Computed values

Compound  Space group  Functional  Shear modulus [GPa]  Young's modulus [GPa]
TmKSe₂  R3̄m, no. 166  r2SCAN+rVV10  29  72